DFT results

Task: estimate the r2SCAN result for orthorhombic IrIn₃ in No. 62 (r2SCAN structure, axes c < a < b).
Answer: v_F (Fermi-surface average) 5.74 ×10⁵ m/s

Q: What does transition-state theory on rev-vdW-DF2//r²SCAN+rVV10 give for the reaction MoO2Cl2 → MoO2Cl* + Cl* at a full inhibitor layer of pivalic acid (bound by tBuCOOH → C5H9O2* + ½ H2; 3.9 per nm²) on pristine TiN(100) (1.78 nm² cell, gas at 10 Pa) (remark: not checked against measurements; a product has no bond to the surface, and might desorb; its electronic state is in doubt; the reference layer relaxed to a lower form; with estimated vibrations)?
A: The log10 of the back-reaction rate constant in s⁻¹ at 400 °C is 7.6.

Task: estimate the rev-vdW-DF2//r²SCAN+rVV10 result for the reaction O-SiH2(NHtBu)* + H2O → O-SiH2(OH)* + tBuNH2 (co-reactant's ligand exchange; following O-H* + SiH2(NHtBu)2 → O-SiH2(NHtBu)* + tBuNH2; the grafted Si is bonded to one O of the surface) on α-cristobalite SiO₂(101) with 4.9 single Si-OH groups per nm² (1.63 nm² cell) (remark: not checked against measurements).
Answer: binding energy before reaction (negative if bound) -0.72 eV, reaction energy after desorption of the gaseous product, relative to the separated reactants -0.31 eV, reaction energy to the adsorbed product state, referenced to the separated reactants, before desorption -1.19 eV and energy needed to release the adsorbed product into the gas phase 0.89 eV

Task: estimate the r²SCAN+rVV10 result for a single Pt adatom on Rh(100) (remark: the program warned about an electronic state).
Answer: closest Rh separation at the diffusion saddle point (lowest-barrier hop) 2.42 Å, z_TS − z_top(clean) for the lowest-barrier hop 1.93 Å, Bader charge at the saddle point of the lowest-barrier hop -0.28 e and magnitude of the Hirshfeld atomic spin population N↑ − N↓ of the adatom at the easiest hop's saddle point 0.00 μ_B

Q: What does r²SCAN+rVV10//rev-vdW-DF2 give for the reaction MoO₂(CH₃)I* + H* → MoO₂I* + CH₄* on the Mo(110) surface (remark: the same calculation in rev-vdW-DF2 missed its lab check; the saddle is only one stage's, and another may be higher; DFT didn't follow the whole path)?
A: The energy barrier measured from the isolated adsorbed reactants is 0.75 eV.

Task: estimate the PBE0-D3(BJ)//ωB97X-D3(BJ) result for MoF₄(OH) → MoF₄ + OH (gas phase) (remark: not checked against measurements).
Answer: 0 K bond dissociation energy 3.27 eV

Q: What does RPBE give for Si at the coincidence interface of W(001) with TiN(001) (one solute atom per 0.80 nm², matched at 8:9 surface cells, rotated by 45°, TiN strained by -0.2% and -0.2%) (remark: not checked against measurements; an idealized interface, with no sites tried inside the TiN)?
A: The min E_seg vs. substitutional solute in bulk W (E_seg < 0: segregation favored) is -1.70 eV.

Task: estimate the a collision-limit estimate on CCSD(T)//PBE0-D3(BJ) result for the gas-phase reaction PtBr3 → PtBr2 + Br (remark: not checked against measurements; spin-orbit coupling is treated only roughly; the program warned about an electronic state).
Answer: log10 k_∞ (s⁻¹), upper bound, 200 °C -2.4, log10 k_∞ (s⁻¹), upper bound, 300 °C 0.7 and log10 k_∞ (s⁻¹), upper bound, 400 °C 2.8

Q: What does scalar-relativistic Hartree-Fock give for an isolated pair of neutral Br and Ta atoms (lowest electronic state found, head-on collision, by centre-of-mass energy) (remark: not checked against measurements; lacks spin-orbit coupling, which matters here)?
A: The r_min at 1 eV is 1.939 Å, the r_min at 3 eV is 1.861 Å, the r_min at 10 eV is 1.690 Å, the r_min at 30 eV is 1.462 Å and the r_min at 100 eV is 1.176 Å.

Task: estimate the r²SCAN+rVV10 result for a free-standing (011) film of 4 cation layers cut from polar orthorhombic (Pca21) HfO2 (polar axis c, with 1 × (OH⁻ added on the positive face and H⁺ added on the negative face) per 37 Å² cell) (remark: the same calculation in HSE06 missed its lab check; sensitive to the arrangement of H; the k-mesh can miss a band edge).
Answer: ionisation energy from the bulk band edge (polarisation's positive face) 7.36 eV and ionisation potential from the bulk valence band maximum at the negatively polarised face 6.20 eV

Task: estimate the r²SCAN+rVV10 result for the reaction Hf(OtBu)4 → Hf(OtBu)3* + OtBu* (Hf(OtBu)4 = tetrakis(tert-butoxo)hafnium) at a full inhibitor layer of butylphosphonic acid (bound by BuPO3H2 → PC4H10O3* + ½ H2; 5.4 per nm²) on bare tungsten(110) (1.48 nm² cell) (remark: not checked against measurements; a structure isn't fully relaxed; a surface atom is drawn up, over an unknown barrier; the top may be a constrained point on the way into the layer).
Answer: ΔE‡ relative to the separated reactants 9.22 eV and ΔE_TS = E_TS(with inhibitor) − E_TS(without inhibitor), best site on each surface 12.12 eV

Q: What does ωB97X-D3(BJ) give for gaseous RhCp(C2H4)2 (name: (cyclopentadienyl)bis(ethylene)rhodium)?
A: The vibrational zero-point energy is 5.315 eV.

Q: What does r2SCAN give for an O atom (bonded to 2 In and 1 Zn; to 2 In, 1 Ga and 1 Zn without the defect; 2.49 Å from the defect) at an O vacancy holding one H (charge +1; as H on metal; the missing O was bonded to 1 In and 2 Ga; nearest metals Ga at 1.8 Å, Ga at 2.0 Å, In at 2.5 Å, In at 3.2 Å and Zn at 3.2 Å) in melt-quenched amorphous InGaZnO₄ (quench rate 270 K/ps) (remark: such values missed their lab check; a learned potential made the glass; includes a lasting rearrangement of the glass)?
A: The electric quadrupole coupling constant C_Q of the O-17 nucleus is 5.86 MHz and the quadrupolar asymmetry is 0.86.

Task: estimate the HSE06 result for H at an interstitial site paired with a N-site vacancy (Hᵢ–V_N) in w-AlN (charge +1, spin 1/2, about C1 symmetry, nucleus: H with 2 Al at 1.76 to 1.79 Å, part of the defect, 2.47 Å from the atom with the most spin) (remark: this charge is never the stable one).
Answer: eigenvalue of A(¹H) closest to zero 121 MHz, intermediate-magnitude principal value of the ¹H hyperfine tensor 124 MHz and largest-magnitude eigenvalue of A(¹H) 150 MHz

Q: What does rev-vdW-DF2 give for the reaction CH₃C(O)CHCHCHCH* + O* → CH₂C(O)CHCHCHCH* + OH* on the Ir(211) surface (remark: the barrier may be too low, as DFT didn't follow the whole path)?
A: The C-H separation at the saddle point for the dissociating bond is 1.52 Å, the hydrogen-oxygen distance in the activated complex (bond being formed) is 1.13 Å, the imaginary frequency of the transition state (magnitude, rigid slab) is 742 cm^-1, the q_Bader(ads) at the TS is -1.16 e and the ZPVE correction to the forward barrier height is -0.08 eV.

Task: estimate the RPBE result for an isolated Ta atom on Ru(0001) precovered with 1 ML of fcc-site H (remark: the same calculation in r2SCAN+rVV10 missed its lab check on barriers; the adatom is metastable, as it's lower once it enters or rearranges the surface; it may sink or react before it hops).
Answer: adatom migration barrier for hopping in the most favourable direction 0.632 eV